Calculated properties

Crystal; Symmetry; Case; Method; Remark; Result
Ra4Pt5Cd; C2/m; -; linear response in r²SCAN; -; λep (r2SCAN) 0.14
La3Lu5Pd4 intermetallic; Pmm2, #25; -; r2SCAN; -; formation energy per atom -0.59 eV/atom
calcium silver oxide (Ca2AgO3); Immm, #71; -; r2SCAN; -; bulk modulus B 111 GPa
NaC4; Immm; -; r²SCAN+rVV10; -; "crystal density 1.53 g/cm³; signed distance to the hull of all other phases (positive above) 32 meV per atom; cohesive energy (E_coh) 6.36 eV/atom; DOS at EF 0.19 per eV per atom"
Sc2Os3Al intermetallic; P63/mmc, #194; -; LDA; -; bulk modulus B 217 GPa
Ac4CIIrSe; C2/m, #12; -; r2SCAN; the magnetic order is undecided; magnetic moment 0.04 μ_B/atom
Hf3O2S4; Pnnm, #58; -; r²SCAN+rVV10; -; atomic volume 17.7 Å³ per atom
BeS3Si; C2221, #20; -; rev-vdW-DF2; -; formation energy per atom -0.84 eV/atom
AgAlP2S6; P-31c, #163; -; HSE06+D3; -; atomic volume 19.3 Å³ per atom
BiCs3SrTe3Zr; P21/c, #14; -; r2SCAN; -; atomic volume 49.1 Å³ per atom
HoScGa intermetallic; Pnma, #62; -; r2SCAN; -; atomic volume 23.5 Å³ per atom
KPo4Te3; R-3m; -; r²SCAN+rVV10; -; atomic volume 36.3 Å³ per atom
(11-2)-oriented BPt8Si3 surface; Cm, #8; -; r2SCAN; -; surface energy γ 1.46 J/m2
copper beryllium aluminum oxide (CuBeAlO3); P3m1, #156; -; r2SCAN; -; bulk modulus B 199 GPa
barium scandium iridium oxide (Ba3Sc2IrO9); P-3m1, #164; (01-11)-oriented surface; r2SCAN; may be polar; surface energy γ 1.20 J/m2
Ba4CaTiNb2O12; R3m; -; HSE06; -; calculated electronic band gap 4.14 eV
calcium scandium oxide (Ca3Sc4O8); Cmcm, #63; -; r2SCAN; -; "spectral width of the transparent region above the lowest plasmon frequency 3.22 eV; width of the photon-energy interval showing hyperbolic behaviour 0.56 eV; chroma √(a*² + b*²) 56; lightness in CIE L*a*b* colour space 42; CIELAB a* 40; b* value 39"
kesterite Ag2CdS4Sn; -; temperature: 300; r²SCAN+rVV10; -; "highest principal lattice thermal conductivity (LTC) at room temperature from an r2SCAN phonon BTE calculation 0.50 W/mK; average lattice thermal conductivity κL at room temperature without isotope scattering (Boltzmann transport equation, r2SCAN) 0.49 W/mK; Γ_4ph/Γ_total of heat-carrying phonons (r2SCAN+vdW, 300 K) 39 %; cutoff MFP giving half of the total lattice thermal conductivity at room temperature by the BTE with the r2SCAN meta-GGA 3.9 nm; κL along a at room temperature (BTE, r2SCAN) 0.50 W/mK; lattice thermal conductivity along the b axis at room temperature (BTE, r2SCAN) 0.50 W/mK"
Cd2Te3O8; P1; -; HSE06; -; calculated direct band gap 4.68 eV
ZrTiO4; P2/c; (11-1) surface; r²SCAN+rVV10; -; surface energy γ 1.24 J/m2
rubidium barium copper oxide (RbBaCuO2); Cmce, #64; temperature: 300; Boltzmann equation in PET-MAD, on a structure that the potential relaxed and DFT didn't; -; "coherence (tunnelling) conductivity normalised to total κL at room temperature (BTE, MLIP force constants) 14.49 %; four-phonon scattering fraction for heat-carrying phonons at room temperature (BTE, MLIP) 16.5 %; phonon MFP at 50% of cumulative κL at room temperature from the Boltzmann transport equation with an MLIP 18.2 nm; phonon thermal conductivity along a at room temperature from the BTE with MLIP force constants 1.98 W/mK; κL along b at room temperature (BTE, MLIP) 2.01 W/mK; c-axis lattice thermal conductivity at room temperature from the Boltzmann transport equation with a machine-learned potential 1.59 W/mK"
rubidium lutetium fluoride (RbLuF4); Pnma, #62; -; r2SCAN; -; magnetic moment 0.00 μ_B/atom
Ag2FeO12P3Zn2; C2/c, #15; -; r²SCAN+U; -; "max. atomic moment 4.06 μB; magnetic polarization J 0.00 T; FM stabilisation energy against the most favourable competing order -9 meV per magnetic atom"
lanthanum tantalum oxide (LaTa7O19); P1, #1; -; HSE06; -; magnetic moment 0.00 μ_B/atom